DFT results

reaction CCCHO* + O* → CCCO* + OH* on the Rh(211) surface by optB88-vdW//rev-vdW-DF2 (remark: not checked against measurements) → energy change of the surface reaction, each species adsorbed on its own -0.51 eV